rev-vdW-DF2 run on dissociation of adsorbed C2H2 into 2 adsorbed CH on Si-terminated HfSi(210) (b < c < a setting) finished: C–C distance at the transition state (breaking bond) = 2.31 angstrom, magnitude of the TS imaginary frequency with the slab atoms held fixed = 314 cm-1, q_Bader(ads) at the TS = -2.35 e, ZPE difference between transition state and initial state = -0.11 eV
RPBE//rev-vdW-DF2 run on the reaction SiH2Cl2* → SiH2Cl* + Cl* on Si-terminated Mo3Si(110) precovered with 7.4 Br per nm², 1.35 nm² cell finished: Ea,rev (from separately adsorbed products) = 0.92 eV, transition-state energy referenced to the vapour-phase reactant = 3.56 eV
RPBE run on N impurity at the Σ27 (115)/[1-10] symmetric tilt grain boundary in fcc Cu, 1.0 solute atoms/nm² (remark: the same calculation in r2SCAN missed its lab check; may depend on the cell's size) finished: ΔE_seg of the lowest-energy segregation site vs. the most stable bulk Cu site (negative = favourable) = -0.49 eV
r2SCAN+rVV10//rev-vdW-DF2 run on reaction AlH(CH3)2* → AlH(CH3)* + CH3* on Al/Sc-terminated Al3Sc(111) precovered with 5.2 I per nm², periodic surface cell of 1.16 square nanometres (remark: the same calculation in rev-vdW-DF2 missed its lab check on clean surfaces' barriers; an adsorbed state may be short-lived; only an estimate, as no saddle converged) finished: activation energy from the adsorbed reactant = 0.77 eV
r2SCAN+rVV10 run on ferroelectric Pca2_1 Hf0.5Zr0.5O2(111) film sandwiched between Ru(0001) electrodes under short-circuit conditions, 6 cation planes thick, ordered alloy, hcp Ru strained to fit the film, single domain, polarization counted from cubic fluorite, with Ga in place of all the outermost cations and 1/2 O removed for each outermost cation at its top interface, polarized toward the top interface (remark: not checked against measurements) finished: bulk ⟨Δz⟩ (mean out-of-plane polar cation–anion offset) = 0.17 angstrom
r2SCAN+rVV10 run on ZrO2:Ho (Pca2₁, 18.8% cation-site substitution, 4.69% of O sites vacant for charge balance), unstressed, one Zr26Ho6O61 special quasi-random structure, single-domain, long axis labelled 1, positive 3 along the polarization relative to the fluorite parent phase (remark: the polar phase is strongly distorted; a more distorted form of the stress-free polar phase is lower) finished: clamped-ion contribution to the piezoelectric constant e33 = 0.41 C/m², internal-relaxation part of the piezoelectric stress coefficient e33 = -0.50 C/m², clamped-ion elastic constant C33 = 422 GPa
r2SCAN+rVV10 run on (101)-oriented alpha-cristobalite SiO2 with a silanol number of 4.9 OH/nm2 (all single silanols), reaction O-AlMeCl* + H → O-AlCl(CH2)* + H2 (hydrogen abstraction by a radical; following O-H* + AlMe2Cl → O-AlMeCl* + CH4; the grafted Al is bonded to one O and one OH of the surface), computational cell spanning 1.63 nm^2 (remark: not checked against measurements) finished: Ea (from the adsorbed state) = 0.16 eV, TS energy relative to isolated reactants = 0.08 eV, E(TS) − E(adsorbed products) = 0.36 eV, overall barrier Eb (biggest climb from any state to a downstream state, up to and including desorption) = 0.16 eV
RPBE//r2SCAN+rVV10 run on adsorbate-free Cr2O3(01-12), reaction Cr(CH3COO)2* + CH3COOH(g) → Cr(CH3COO)3* + H* (on O) at a top Cr atom (originally bonded to 5 O), in-plane supercell area: 1.32 nm2 (remark: not checked against measurements; a state may be metastable; the last uptake includes an O atom's return to its site) finished: reaction energy of ligand uptake = -1.26 eV